Computed values

[HSE06 on r²SCAN geometries] low-density amorphous InGaZnO4 (5.24 g/cm³), O atom (bonded to 1 In, 2 Ga and 1 Zn; 3.50 Å from the defect) at an O vacancy holding one H (charge +1; as H on metal; the missing O was bonded to 2 In and 1 Zn; nearest metals In at 2.0 Å, In at 2.1 Å, Zn at 2.2 Å, Zn at 3.1 Å and Ga at 3.2 Å) (remark: such values missed their lab check; a learned potential made the glass): ¹⁷O quadrupole coupling constant (C_Q) = 4.86 MHz